Calculated properties

Task: estimate the LAK ΔSCF on r2SCAN geometries result for a Zn atom (with a share of the trapped electrons; neighbours O at 2.01, 2.01 and 2.04 Å; nearest metal Zn at 2.60 Å; 1.99 Å from the defect) at an O vacancy (charge 0; the missing O was bonded to 1 In and 3 Zn; nearest metals Zn at 1.7 Å, Zn at 1.9 Å, Zn at 2.0 Å, In at 2.6 Å and Zn at 3.1 Å) in amorphous In-Zn oxide (In:Zn = 1:5) (remark: not checked against measurements; a learned potential made the glass; it may ionize in a larger cell).
Answer: XPS chemical shift ΔEb of the Zn 2p level relative to its mean in the defect-free film -0.51 eV

Task: estimate the HSE06 ΔSCF on r2SCAN geometries result for B on Ga's site next to Zn on Ga's site in wurtzite GaN (P63mc) (charge -1, atom: Zn with 4 N at 2.01 to 2.08 Å, part of the defect) (remark: such values missed their lab check, which had only other elements).
Answer: Zn 2p core-level binding energy shift relative to substitutional Zn on the Ga site in charge state -1 0.15 eV

Q: What does LAK ΔSCF on r2SCAN geometries give for the nearest metal to an H on metal at interstitial H (charge -1) in amorphous indium gallium zinc oxide with an atomic ratio of In:Ga:Zn = 3:1:2 (remark: not checked against measurements; a learned potential made the glass; without the cell's charged background, about 0.2 eV higher per unit of positive charge; some sites aren't minima in HSE06; some sites include a lasting rearrangement of the glass; most sites probably have a lower form)?
A: The chemical shift of the Zn 2p binding energy with respect to its average in the defect-free film, averaged over the 6 Zn atoms bound to 3 O and 1 H is -0.01 eV and the chemical shift of the Zn 2p binding energy with respect to its average in the defect-free film, averaged over the 7 Zn atoms bound to 4 O and 1 H is 0.09 eV.

Q: What does HSE06 ΔSCF on r2SCAN geometries give for a Zn atom (neighbours O at 1.94, 1.98 and 2.16 Å; H at 1.60 Å; nearest metal Zn at 2.86 Å; 1.6 Å from the defect) at an O vacancy with one H 2.8 Å away (charge -1; as H on metal; the missing O was bonded to 2 Ga and 2 Zn; the metals nearest to the vacant site are Ga at 1.5 Å, Ga at 1.6 Å, Zn at 2.5 Å, Zn at 2.8 Å and Ga at 3.6 Å) in low-density non-crystalline InGaZnO₄ (mass density 5.24 g/cm³) (remark: not checked against measurements; a learned potential made the glass; metals trap two of the electrons, and in HSE06 such forms are almost never as stable as charge +1; without the cell's charged background, about 0.2 eV higher per unit of positive charge)?
A: The XPS chemical shift ΔEb of the Zn 2p level relative to its mean in the defect-free film is -0.58 eV.

Task: estimate the HSE06 ΔSCF result for a Zn atom (bonded to 4 O at 1.92 to 2.02 Å; 4.3 Å from the defect's centre; 5.1 Å into the amorphous InGaZn4O7 from the interface) at N on O's site with added H (charge +3; spin moment 1 μB; 5.8 Å into the amorphous InGaZn4O7 from the interface) in a stack of a-Al₂O₃ on a-InGaZn₄O₇ (remark: atoms' shifts narrowly missed their lab check; one small model of the interface; the mean of any spin-split line; includes a wider rearrangement of the stack; atoms move off their sites).
Answer: Zn 2p chemical shift from the average binding energy in the bulk-like region of the amorphous InGaZn₄O₇ in the absence of the defect 0.76 eV

Q: What does LAK ΔSCF on r2SCAN geometries give for a Zn atom (neighbours O at 1.93, 1.95 and 1.99 Å; H at 1.65 Å; nearest metal Zn at 2.73 Å; 1.65 Å from the defect) at an O vacancy holding one H (charge -1; as H on metal; the missing O was bonded to 2 In and 2 Zn; nearest metals In at 2.0 Å, Zn at 2.0 Å, In at 2.1 Å, Zn at 2.3 Å and Ga at 3.4 Å) in amorphous In-Ga-Zn oxide (In:Ga:Zn = 2:1:2) (remark: not checked against measurements; a learned potential made the glass; it may ionize in a larger cell; metals trap two of the electrons, and in HSE06 such forms are almost never as stable as charge +1; without the cell's charged background, about 0.2 eV higher per unit of positive charge)?
A: The XPS chemical shift ΔEb of the Zn 2p level relative to its mean in the defect-free film is 0.06 eV.

Q: What does HSE06 ΔSCF on r2SCAN geometries give for a Zn atom (with a share of the trapped electrons; neighbours O at 1.90, 1.96 and 2.08 Å; nearest metal Zn at 2.62 Å; 3.04 Å from the defect) at interstitial H (charge -1; as a hydroxyl; nearest metals Ga at 2.3 Å, In at 2.8 Å, In at 2.8 Å, In at 2.9 Å and Ga at 2.9 Å) in amorphous indium gallium zinc oxide with an atomic ratio of In:Ga:Zn = 2:3:1 (remark: not checked against measurements; a learned potential made the glass; metals trap two of the electrons, and in HSE06 such forms are almost never as stable as charge +1; includes a lasting rearrangement of the glass; without the cell's charged background, about 0.2 eV higher per unit of positive charge)?
A: The XPS chemical shift ΔEb of the Zn 2p level relative to its mean in the defect-free film is 0.18 eV.

Task: estimate the HSE06 ΔSCF on r2SCAN geometries result for a defect pair of substitutional zinc on the gallium site and an arsenic vacancy in zinc-blende GaAs (F4̄3m) (charge +2, atom: Zn with 3 As at 2.38 Å, part of the defect) (remark: such values missed their lab check, which had only other elements; one k-point can split like atoms by about 0.3 eV).
Answer: Zn 2p core-level binding energy shift relative to substitutional Zn on the Ga site in charge state -1 1.26 eV

Task: estimate the LAK ΔSCF on r2SCAN geometries result for a Zn atom (neighbours O at 1.94, 1.98 and 2.03 Å; H at 1.64 Å; nearest metal Zn at 2.87 Å; 1.64 Å from the defect) at an O vacancy holding one H (charge +1; as H on metal; the missing O was bonded to 1 In and 2 Zn; nearest metals Zn at 1.9 Å, Zn at 2.0 Å, In at 2.3 Å, Zn at 2.8 Å and Zn at 3.1 Å) in amorphous indium gallium zinc oxide with an atomic ratio of In:Ga:Zn = 5:1:6 (remark: not checked against measurements; a learned potential made the glass; includes a lasting rearrangement of the glass; without the cell's charged background, about 0.2 eV higher per unit of positive charge).
Answer: XPS chemical shift ΔEb of the Zn 2p level relative to its mean in the defect-free film 0.18 eV

Q: What does r2SCAN ΔSCF give for a Zn atom (neighbours O at 1.99, 2.01 and 2.03 Å; H at 1.66 Å; nearest metal Zn at 2.77 Å; 1.66 Å from the defect) at an O vacancy with one H 4.1 Å away (charge -1; as H on metal; the missing O was bonded to 2 In and 2 Zn; the metals nearest to the vacant site are Zn at 1.6 Å, In at 1.8 Å, In at 2.5 Å, In at 3.1 Å and Zn at 3.3 Å) in amorphous In-Zn oxide (In:Zn = 1:1) (remark: not checked against measurements; a learned potential made the glass; metals trap two of the electrons, and in HSE06 such forms are almost never as stable as charge +1; without the cell's charged background, about 0.2 eV higher per unit of positive charge)?
A: The XPS chemical shift ΔEb of the Zn 2p level relative to its mean in the defect-free film is 0.38 eV.

Q: What does LAK ΔSCF on r2SCAN geometries give for the nearest metal to an H on metal at an O vacancy holding one H (charge -1; with two electrons trapped on metals) in amorphous In-Zn oxide (In:Zn = 1:2) (remark: not checked against measurements; a learned potential made the glass; without the cell's charged background, about 0.2 eV higher per unit of positive charge; most sites may ionize in a larger cell; some sites include a lasting rearrangement of the glass; most sites are probably less stable than at charge +1)?
A: The site-averaged Zn 2p CLS (23 Zn sites, site BE minus mean Zn BE in the defect-free film) is 0.09 eV, the lowest Zn 2p binding energy shift among 23 Zn sites with respect to the Zn average in the defect-free film is -0.36 eV, the Zn 2p core-level shift (CLS) from the mean Zn 2p BE of the defect-free film, maximum across the 23 sites that are Zn is 0.42 eV, the chemical shift of the Zn 2p binding energy with respect to its average in the defect-free film, averaged over the 17 Zn atoms bound to 3 O and 1 H is 0.14 eV and the chemical shift of the Zn 2p binding energy with respect to its average in the defect-free film, averaged over the 6 Zn atoms bound to 4 O and 1 H is -0.07 eV.

Task: estimate the r2SCAN ΔSCF result for a Zn atom (neighbours O at 1.84, 1.85 and 1.96 Å; nearest metal Zn at 2.77 Å; 3.69 Å from the defect) at an O vacancy (charge +2; the missing O was bonded to 1 Ga and 3 Zn; nearest metals Ga at 1.8 Å, Zn at 2.0 Å, Zn at 2.3 Å, Zn at 2.5 Å and Ga at 2.9 Å) in amorphous indium gallium zinc oxide with an atomic ratio of In:Ga:Zn = 1:1:4 (remark: not checked against measurements; a learned potential made the glass; without the cell's charged background, about 0.2 eV higher per unit of positive charge).
Answer: XPS chemical shift ΔEb of the Zn 2p level relative to its mean in the defect-free film 0.77 eV